Simulation summary

According to r²SCAN+rVV10, the point defect Au(Ge) in orthorhombic copper germanate (substituted fraction x = 1/6) (remark: not the ground state) has a maximum spin magnetic moment on a single atom of 0.688 μB.
According to hybrid DFT (HSE06), the (001) surface plane of zirconium titanium carbide Zr2Ti3C5 (Immm) (7.9-Å-thick slab) has a DOS within ~0.2 eV of EF of 0.200 states/eV per atom.
At the PET-OMat-S (machine-learned potential) level, the neutral point defect V(Bi) in Ba4BiTeO (P2_1/m) (28-atom host supercell, chemical potentials taken from the elemental phases) shows a formation energy of 2.95 eV.
According to DFT (PBEsol), the neutral point defect V(N) in Al8NP7 (P-4m2) (64-atom host supercell, chemical potentials taken from the elemental phases) has a formation energy of 4.37 eV.
According to hybrid DFT (HSE06), a (10-10)-oriented slab of Mg-Eu compound Mg2Eu (thickness of about 11 Å, with substitution of the outermost Eu by Ca) has a total magnetic moment per atom of 1.28 μB per atom.
According to DFT (PBEsol), the ruthenium cobalt gallium germanide RuCoGaGe (F-43m) has a bulk elastic modulus of 212 GPa.
At the hybrid DFT (HSE06) level, the neutral point defect In(Ga) (next to 3 As and 1 P) in In2GaP2As (Cm) (36-site supercell) shows a calculated largest eigenvalue gap in the neighborhood of the Fermi level of 1.213 eV and a calculated HOMO-LUMO gap of 1.213 eV.
At the MACE-MPA-0 (machine-learned potential) level, Ru2GeSn (P4/mmm) shows a bulk elastic modulus of 201 GPa.